First-principles data

[r2SCAN+rVV10] t-Se: lowest Γ-point phonon frequency excluding acoustic modes (imaginary reported as negative) = 109.7 1/cm